Relaxed structures from a DFT study of interstitial O near the interface of HfO2/SiO2 on Si(110)

They can include metastable forms and reference structures, such as a clean host or a free molecule. Learned potentials proposed many of the starting structures, and made any amorphous part.

A periodic cell (H4Hf34O131Si122, charge +1, net moment 1 μB), relaxed in HSE06:
291
Lattice="10.8885 0 0 0 11.549 0 -0.6497 0.8591 35.8661" pbc="T T T"
Si 2.388 5.852 0.171
Si 2.542 9.859 0.24
Si 8.014 5.996 0.286
Si 1.165 7.91 0.319
Si 6.701 7.97 0.258
Si 7.888 10.036 0.33
Si 6.756 3.96 0.36
Si 6.486 0.382 0.519
Si 8.1 2.044 0.518
Si 2.577 2.136 0.464
Si 1.096 3.942 0.541
Si 1.227 0.221 0.56
Si 3.913 5.96 2.079
Si 5.295 7.901 2.176
Si 3.876 9.797 2.218
Si 5.342 4.064 2.277
Si 9.328 5.98 2.279
Si 10.713 7.914 2.283
Si 9.318 9.854 2.26
Si 5.166 0.203 2.395
Si 9.431 2.096 2.421
Si 3.918 2.18 2.376
Si 10.688 4.051 2.45
Si 10.761 0.164 2.452
Si 2.582 5.981 4.105
Si 6.624 0.187 4.232
Si 6.645 4.07 4.227
Si 7.994 5.989 4.207
Si 1.177 7.89 4.204
Si 6.603 7.893 4.152
Si 2.558 9.788 4.189
Si 7.98 9.805 4.197
Si 1.238 0.185 4.306
Si 7.974 2.114 4.253
Si 2.532 2.153 4.265
Si 1.197 4.09 4.309
Si 5.267 0.196 6.136
Si 5.275 4.056 6.134
Si 3.897 5.977 6.084
Si 9.342 5.986 6.133
Si 5.268 7.883 6.086
Si 10.722 7.887 6.135
Si 3.92 9.816 6.118
Si 9.345 9.814 6.126
Si 10.708 0.19 6.153
Si 3.917 2.139 6.158
Si 9.351 2.131 6.175
Si 10.711 4.062 6.219
Si 1.204 0.2 8.026
Si 7.979 5.974 8.039
Si 1.204 7.901 8.043
Si 6.603 7.894 8.01
Si 2.556 9.813 8.044
Si 7.966 9.808 8.042
Si 6.618 0.209 8.053
Si 2.555 2.13 8.073
Si 7.995 2.127 8.106
Si 6.621 4.052 8.062
Si 2.56 5.958 8.052
Si 1.182 4.052 8.15
Si 9.4 5.999 9.904
Si 5.241 7.891 9.925
Si 5.223 11.738 9.937
Si 10.68 11.721 9.866
Si 3.869 2.143 10.028
Si 9.374 2.12 10.038
Si 5.292 4.027 10.004
Si 3.911 5.95 10
Si -0.152 7.914 9.954
Si 3.877 9.822 10.002
Si 9.329 9.818 9.958
Si -0.172 4.065 10.099
Si 6.831 4.025 11.806
Si 8.079 5.992 11.794
Si 6.679 7.87 11.757
Si 1.093 11.738 11.757
Si 6.591 11.727 11.817
Si 2.354 2.167 11.861
Si 1.226 7.892 11.858
Si 2.51 9.847 11.946
Si 8.013 9.806 11.916
Si 8.01 2.003 11.954
Si 2.561 5.967 11.953
Si 1.074 4.125 12.127
Si 5.356 4.075 13.533
Si 5.108 0.391 13.597
Si 3.815 2.329 13.617
Si 5.369 7.965 13.663
Si 4.068 9.883 13.74
Si -0.171 11.676 13.692
Si 4.05 5.994 13.785
Si 9.261 6.127 13.789
Si -0.077 7.841 13.772
Si 9.448 9.694 13.834
Si 9.009 1.66 14.101
Si -0.255 4.326 14.197
O 9.701 3.051 14.536
O 1.153 0.401 14.675
H 5.831 0.62 14.844
H 8.3 6.28 14.913
O 6.331 8.246 14.951
O 3.28 2.785 15.133
O 5.613 3.964 15.194
O 0.812 7.781 15.177
O 8.668 9.375 15.246
O 8.047 1.201 15.331
O 3.495 5.474 15.268
O 3.821 9.628 15.349
O 0.486 4.595 15.64
Si 4.092 4.041 15.856
Si 7.222 9.145 15.951
O 6.677 10.655 16.197
Si 1.222 11.529 16.226
O 0.423 10.128 16.276
Si 0.9 8.612 16.555
Si 7.485 0.439 16.666
O 2.692 11.336 16.848
Si 3.422 9.888 16.879
O 0.461 1.049 17.096
Si 0.011 4.646 17.183
O 2.384 8.674 17.187
O 7.221 8.369 17.338
O 4.025 3.944 17.437
O 9.5 5.452 17.367
O 6.463 1.355 17.541
O 8.709 11.564 17.627
O -0.084 8.068 17.681
O -0.316 3.241 17.886
O 1.167 5.367 18.045
O 4.495 9.911 18.081
Si 0.496 1.963 18.4
O 7.109 5.861 18.647
Si 8.699 5.754 18.718
O 1.957 2.296 19.014
Si 6.493 1.795 19.113
O 9.017 7.323 19.213
Hf 6.883 7.917 19.208
Si 10.492 8.043 19.248
O 7.299 3.154 19.306
Hf 3.658 3.737 19.374
Hf 9.116 11.166 19.505
Si 4.233 9.49 19.649
O -0.166 1.123 19.654
Si 1.308 5.634 19.655
O 4.804 7.924 19.667
O 4.994 2.07 19.755
O 2.89 5.638 19.91
O 7.714 9.632 19.862
O 7.255 0.622 19.978
O 0.643 7.077 20.006
O 10.375 9.487 19.962
O 9.034 4.943 20.077
O 2.742 9.802 20.129
O 0.616 4.44 20.476
O 5.046 4.774 20.495
Hf 7.023 4.543 20.705
O 5.234 10.157 20.72
O 6.713 6.71 21.005
Hf 1.615 1.471 21.078
O 3.003 2.968 21.139
Hf 4.485 6.637 21.412
O 9.024 11.295 21.538
Hf 6.911 10.765 21.607
O 3.178 12.045 21.8
Hf 10.118 4.655 21.933
Hf 4.598 2.115 21.991
O 3.107 7.978 22.03
O 0.724 11.219 21.974
O 6.406 3.063 22.053
O 9.556 7.468 22.105
Hf 2.498 10.005 22.142
Hf 9.996 9.448 22.238
O 8.101 5.035 22.503
O 7.792 9.209 22.583
O 5.662 12.016 22.632
O 9.452 2.882 22.704
O 1.016 2.181 22.821
O 3.408 5.587 22.8
Hf 7.746 7.122 22.812
O 0.961 8.801 22.942
O 0.525 5.566 22.996
O 5.622 7.398 23.097
Hf 10.143 0.891 23.245
Hf 1.791 6.993 23.459
O 3.765 2.904 23.723
Hf 7.579 2.906 23.757
O 3.797 10.024 23.758
O 8.24 0.984 23.896
O 9.798 10.501 23.895
O 5.99 4.686 24.449
Hf 4.024 4.851 24.537
Hf 4.894 8.491 24.614
O 6.293 10.128 24.629
Hf 4.971 11.677 24.581
Hf 1.918 2.309 24.739
O 6.056 1.873 24.808
O 8.344 6.715 24.751
O 3.345 7.118 24.835
O 0.207 1.161 25.009
O 3.135 0.786 25.256
O 2.099 4.288 25.27
O 0.701 6.815 25.364
Hf 8.282 10.541 25.419
O 7.956 3.519 25.652
Hf 7.155 5.445 26.015
O 5.872 7.086 25.997
O 9.69 9.2 25.994
Hf 9.805 7.327 26.118
O 8.908 12.026 26.478
O 4.515 9.232 26.588
O 5.251 11.81 26.638
O 3.902 5.419 26.656
Hf 6.45 2.346 26.75
Hf 1.762 5.685 26.807
O 1.609 2.061 26.885
O 7.367 9.869 27.089
Hf -0.088 12.08 27.053
O 4.416 2.568 27.212
O 8.591 6.138 27.329
Hf 3.255 0.809 27.41
O 6.24 4.275 27.412
O 1.742 10.842 27.376
Hf 4.463 7.344 27.456
O 0.152 4.685 27.576
O 2.451 7.55 27.608
Hf 5.712 10.214 27.914
O -0.12 7.424 27.985
Hf 1.127 9.046 28.27
Hf 4.407 4.196 28.425
O 6.841 1.616 28.514
O -0.411 1.767 28.487
O 2.467 4.567 28.476
O -0.484 10.465 28.489
Hf 1.046 3.059 28.697
O 5.333 8.514 28.939
Hf 9.775 5.684 28.981
O 4.912 6.073 29.03
O 4.289 11.442 29.015
O 2.639 1.843 29.266
O 8.26 4.636 29.738
O 8.071 11.301 29.7
Si 9.539 10.658 29.854
Si 7.323 1.16 29.973
O 0.197 4.344 30.14
O 1.754 8.969 30.076
O 4.688 3.302 30.324
O 9.264 9.194 30.379
Hf 4.11 1.146 30.584
O 8.337 2.206 30.639
Hf 5.363 7.238 30.631
O 9.735 6.751 30.651
O 6.033 0.914 30.906
O -0.433 11.501 30.88
O 7.226 7.587 31.021
Si 8.174 3.755 31.077
Si 8.789 7.916 31.209
O 3.995 8.401 31.395
Si 2.404 8.5 31.495
O 0.436 2.329 31.669
Si 0.052 3.908 31.708
Si 5.199 4.061 31.714
O 4.844 5.607 31.707
O 6.793 3.912 31.891
O 1.793 7.06 31.92
Si -0.206 0.908 32.139
O 9.392 4.093 32.118
O 3.299 11.795 32.134
O 1.101 4.674 32.67
O 1.997 9.528 32.663
O 4.428 3.13 32.825
O 8.976 8.316 32.769
O 9.291 1.108 32.937
Si 2.288 11.039 33.135
O 0.869 11.802 33.136
Si 1.292 6.207 33.178
O -0.167 6.634 33.702
Si 9.575 7.676 34.093
Si 4.351 3.074 34.444
Si 8.952 1.148 34.5
O 2.277 6.413 34.478
O 2.753 10.935 34.705
O 8.139 2.49 34.929
O 2.811 3.078 34.938
O 8.425 6.878 34.904
H 5.148 8.794 34.936
O 8.155 11.334 34.894
O 5.028 1.706 35.007
O 5.107 4.417 34.971
O 10.236 8.834 35.016
O -0.535 1.239 35.26
H -0.51 4.619 35.282

A periodic cell (H4Hf34O130Si122), relaxed in r2SCAN:
290
Lattice="10.8885 0 0 0 11.549 0 -0.6497 0.8591 35.8661" pbc="T T T"
Si 2.377 5.849 0.169
Si 2.526 9.863 0.246
Si 6.739 3.957 0.334
Si 8.002 5.995 0.261
Si 1.16 7.908 0.318
Si 6.686 7.966 0.253
Si 7.88 10.029 0.33
Si 6.473 0.37 0.518
Si 8.078 2.042 0.51
Si 2.564 2.132 0.456
Si 1.081 3.936 0.527
Si 1.209 0.222 0.556
Si 3.898 5.955 2.079
Si 5.277 7.9 2.177
Si 3.86 9.794 2.225
Si 5.329 4.061 2.26
Si 9.311 5.971 2.266
Si 10.699 7.909 2.283
Si 9.302 9.845 2.264
Si 5.154 0.2 2.398
Si 10.741 0.163 2.449
Si 9.407 2.089 2.414
Si 3.902 2.174 2.372
Si 10.67 4.045 2.439
Si 2.562 5.976 4.114
Si 6.605 0.177 4.248
Si 6.626 4.062 4.22
Si 7.977 5.985 4.207
Si 1.158 7.881 4.216
Si 6.585 7.882 4.157
Si 2.54 9.784 4.204
Si 7.96 9.799 4.206
Si 1.218 0.176 4.309
Si 2.518 2.149 4.275
Si 7.952 2.11 4.255
Si 1.176 4.079 4.306
Si 5.259 4.052 6.138
Si 3.88 5.966 6.098
Si 9.316 5.977 6.15
Si 5.248 7.879 6.095
Si 3.901 9.801 6.14
Si 9.322 9.798 6.142
Si 5.25 0.189 6.166
Si 10.683 0.181 6.163
Si 3.9 2.127 6.177
Si 9.333 2.12 6.176
Si 10.684 4.059 6.218
Si 10.703 7.88 6.159
Si 6.572 7.875 8.029
Si 1.181 11.728 8.042
Si 6.611 0.197 8.087
Si 2.52 2.12 8.094
Si 7.978 2.127 8.11
Si 1.161 4.044 8.145
Si 6.602 4.036 8.072
Si 2.537 5.95 8.07
Si 7.955 5.97 8.069
Si 1.177 7.886 8.085
Si 2.538 9.807 8.078
Si 7.945 9.789 8.069
Si 5.185 7.865 9.933
Si 10.641 11.717 9.881
Si 3.837 2.123 10.045
Si 9.371 2.132 10.033
Si 5.273 3.988 10.014
Si 3.885 5.898 10.022
Si 9.347 5.987 9.969
Si -0.156 7.888 10.028
Si 3.869 9.824 10.043
Si 9.315 9.796 9.991
Si 5.221 11.751 9.989
Si 10.7 4.085 10.094
Si 6.635 7.843 11.748
Si 7.961 5.915 11.844
Si 1.077 11.723 11.785
Si 2.309 2.17 11.88
Si 1.31 7.833 11.905
Si 7.915 9.808 11.905
Si 6.594 11.804 11.885
Si 8.04 2.084 11.977
Si 6.607 3.97 11.959
Si 2.518 9.846 12.014
Si 1.029 4.111 12.147
Si 2.657 5.9 12.061
Si 10.339 11.675 13.425
Si 5.117 0.51 13.687
Si -0.085 7.704 13.74
Si 5.383 8.06 13.671
Si 4.315 5.987 13.833
Si 9.401 9.582 13.758
Si 4.121 9.967 13.787
Si 9.152 5.991 13.86
Si 3.148 1.73 13.985
Si 9.147 1.983 14.145
Si 10.418 4.042 14.14
Si 6.315 4.68 14.156
O 2.03 0.694 14.678
H 5.848 0.817 14.917
O 6.404 8.384 14.921
O 3.161 2.934 15.075
H 8.542 6.477 15.119
O 0.741 7.783 15.2
O 3.649 5.499 15.294
O 8.8 9.351 15.279
O 8.21 1.552 15.441
O 5.629 3.723 15.355
O 3.869 9.769 15.42
O 0.267 4.238 15.625
Si 4.104 4.02 15.841
O 0.745 10.327 15.849
Si 7.308 9.253 15.923
O 6.88 10.813 16.089
Si 1.561 11.706 16.122
Si 0.915 8.807 16.424
Si 7.612 0.611 16.642
O 0.62 1.188 16.893
Si 3.47 9.909 16.959
O 2.794 11.38 17.116
Si -0.075 4.51 17.171
O 2.356 8.735 17.177
O 7.211 8.512 17.337
O 3.963 3.892 17.431
O 9.478 5.416 17.36
O 6.507 1.401 17.547
O -0.183 8.559 17.577
O 8.81 11.694 17.634
O 1.143 5.272 17.922
O 10.475 3.164 17.999
O 4.584 9.845 18.127
Si 0.531 1.909 18.33
O 7.101 5.924 18.609
Si 8.693 5.803 18.697
O 1.956 2.318 19.003
Si 6.51 1.82 19.12
O 9.048 7.386 19.101
Si 10.496 8.169 19.116
Hf 6.876 7.957 19.167
O 7.323 3.179 19.326
Hf 3.64 3.748 19.355
Si 1.312 5.674 19.507
Hf 9.119 11.18 19.502
O -0.064 0.982 19.559
O 0.703 7.167 19.723
O 4.806 7.891 19.692
Si 4.255 9.462 19.69
O 5.005 2.087 19.757
O 2.89 5.648 19.805
O 7.718 9.652 19.869
O 7.254 0.634 19.99
O 10.369 9.512 20.01
O 9.007 5.03 20.083
O 2.755 9.799 20.127
O 0.594 4.573 20.433
O 5.045 4.79 20.505
Hf 7.026 4.564 20.715
O 5.245 10.111 20.789
Hf 1.641 1.445 21.046
O 6.745 6.729 21
O 2.99 2.976 21.139
Hf 4.527 6.643 21.426
O 9.051 11.331 21.538
Hf 6.933 10.776 21.624
O 3.211 12.036 21.764
Hf 10.13 4.735 21.913
Hf 4.607 2.132 21.969
O 6.416 3.075 22.049
O 3.118 7.972 22.023
O 0.751 11.201 21.974
O 9.599 7.413 22.068
Hf 2.519 10.003 22.141
Hf 10.027 9.434 22.216
O 8.097 5.036 22.534
O 9.489 2.913 22.648
O 7.853 9.205 22.571
O 5.678 12.039 22.617
O 1.047 2.155 22.804
O 3.43 5.585 22.807
Hf 7.773 7.132 22.801
O 0.972 8.788 22.946
O 0.567 5.553 23.021
O 5.647 7.419 23.096
Hf 10.161 0.902 23.211
Hf 1.82 6.993 23.468
O 3.779 2.901 23.72
Hf 7.62 2.948 23.729
O 3.815 10.039 23.755
O 8.266 1.017 23.881
O 9.815 10.509 23.875
O 6.008 4.705 24.435
Hf 4.042 4.834 24.538
Hf 4.916 8.512 24.615
O 6.331 10.153 24.585
Hf 5.003 11.706 24.57
Hf 1.924 2.305 24.732
O 8.37 6.76 24.748
O 6.079 1.904 24.781
O 3.369 7.149 24.84
O 0.204 1.163 25
O 3.155 0.783 25.248
O 2.1 4.285 25.271
O 0.713 6.83 25.371
Hf 8.314 10.556 25.395
O 7.993 3.545 25.635
Hf 7.181 5.469 26.005
O 5.894 7.102 25.993
O 9.77 9.252 26.005
Hf 9.826 7.368 26.125
O 8.887 12.048 26.481
O 3.913 5.428 26.644
O 4.546 9.259 26.59
O 5.309 11.822 26.627
Hf 6.48 2.363 26.725
Hf 1.769 5.685 26.806
O 1.617 2.056 26.878
O 7.395 9.816 27.039
Hf -0.085 12.078 27.041
O 4.424 2.579 27.167
O 8.602 6.16 27.328
Hf 3.279 0.807 27.402
O 6.254 4.295 27.387
Hf 4.481 7.356 27.45
O 1.757 10.852 27.371
O 0.161 4.677 27.565
O 2.469 7.562 27.607
Hf 5.769 10.217 27.915
O -0.104 7.426 27.99
Hf 1.136 9.055 28.259
Hf 4.422 4.187 28.409
O 6.815 1.687 28.523
O -0.413 1.761 28.481
O 2.481 4.561 28.472
O -0.493 10.462 28.466
Hf 1.054 3.052 28.696
O 5.377 8.516 28.934
Hf 9.785 5.681 28.977
O 4.92 6.07 29.016
O 4.318 11.446 29.004
O 2.647 1.834 29.254
O 8.023 11.306 29.61
O 8.264 4.63 29.723
Si 9.486 10.636 29.807
Si 7.31 1.174 29.959
O 0.204 4.342 30.129
O 1.731 8.981 30.076
O 4.692 3.294 30.3
O 9.152 9.165 30.285
Hf 4.111 1.141 30.588
O 8.352 2.196 30.627
O 9.758 6.752 30.643
Hf 5.357 7.217 30.631
O 6.038 0.916 30.916
O -0.51 11.463 30.865
Si 8.175 3.748 31.068
O 7.224 7.506 31.054
Si 8.781 7.9 31.194
O 3.987 8.399 31.363
Si 2.393 8.484 31.488
O 0.414 2.3 31.622
Si 0.054 3.889 31.698
Si 5.189 4.043 31.705
O 4.818 5.589 31.699
O 6.787 3.902 31.875
O 1.794 7.032 31.889
Si -0.245 0.886 32.113
O 9.393 4.087 32.107
O 3.278 11.769 32.11
O 1.104 4.649 32.661
O 9.008 8.36 32.73
O 1.992 9.497 32.672
O 4.414 3.09 32.796
O 9.263 1.11 32.92
Si 2.266 11.021 33.13
O 0.839 11.769 33.094
Si 1.281 6.194 33.163
O -0.19 6.626 33.646
Si 9.573 7.689 34.066
Si 4.335 3.051 34.429
Si 8.941 1.148 34.495
O 2.261 6.411 34.46
O 2.733 10.95 34.695
O 8.118 2.488 34.91
O 2.791 3.063 34.912
O 5.098 4.403 34.927
O 8.402 6.898 34.856
H 5.13 8.798 34.93
O 8.159 11.325 34.891
O 5.013 1.683 34.99
O 10.243 8.837 34.991
O -0.529 1.255 35.224
H -0.519 4.622 35.257
